Task: estimate the r2SCAN+rVV10 result for a surface Ni atom (bonded to 4 Si, and to F of the adsorbate; 0.1 Å above the adsorbate-free surface's top heavy atom) beside intact adsorbed MoF6 on bare NiSi (010) substrate (Pnma axes, b < a, c) (coverage 0.89 per nm²) (remark: the thin slab distorts; the surface is metastable, as it has a lower form; partly dissociated, with a bond stretched by over 18%; at best metastable, as a reacted form is lower).
Answer: shortest bond length Ni-Si 2.23 Å, longest bond length Ni-Si 2.37 Å and bond length Ni-F (to the adsorbate) 2.13 Å